DFT results

With GGA-PBEsol, we obtain for tetragonal CoFe2Ru (P4/mmm, tetragonal) (remark: without LO-TO splitting) a top zone-centre optical mode of 259 cm-1.

Calculations on trigonal HfTeSe (P-3m1, trigonal) (strained +1.5% in shear between [1-100] and [11-20]) with PBE+D3(BJ) yield a DOS within ~0.4 eV of EF of 0.236 states/eV per atom, a strain energy of 0.785 meV/atom and a tangential stress of 0.627 GPa.

Calculations on orthorhombic GaZn3 (Immm, orthorhombic) (-1% biaxial strain parallel to (001)) with GGA-PBE yield a longest Ga bond length in the first coordination shell of 2.979 Å and an out-of-plane strain normal to (001) of 1.137 %.

With GGA-PBEsol, we obtain for hexagonal SnCu2Pd (P-6m2, hexagonal) a DOS within ~0.2 eV of EF of 0.458 states/eV per atom and an average vF of 7.501 10⁵ m/s.

With GGA-PBE, we obtain for monoclinic CuCoGeSi (Pm, monoclinic) a cell volume per atom of 13.6 Å³/atom.

With rev-vdW-DF2, we obtain for monoclinic Ga4Tl4SSe7 (Pm, monoclinic) (+2% biaxial strain parallel to (001)) a strain energy of 4.517 meV/atom and a ⟨σ∥⟩ (tension positive) of 1.312 GPa.

With SCAN, we obtain for trigonal Al2Ga3InN6 (P3m1, trigonal) an orientationally averaged effective hole mass (harmonic average) of 0.616 mₑ.

With GGA-PBEsol, we obtain for monoclinic Zn6Cd2S6TeSe (Pm, monoclinic) (+2% biaxial strain parallel to (100)) a longest Te bond length in the first coordination shell of 2.616 Å and an out-of-plane strain normal to (100) of -1.683 %.

Calculations on trigonal PbSi3 (P-3m1, trigonal) with GGA-PBEsol yield a cell volume per atom of 24.2 Å³/atom.

Calculations on cubic MoGe (P213, cubic) (constrained to the RuGe lattice) with GGA-PBE (remark: without LO-TO splitting) yield a top zone-centre optical mode of 329 cm-1.

With GGA-PBE, we obtain for trigonal Al2ScLaO6 (P-3m1, trigonal) a cell volume per atom of 12.1 Å³/atom.

Calculations on an ultrathin sheet of RhTaTe4 with GGA-PBE yield an electron affinity of 4.42 eV.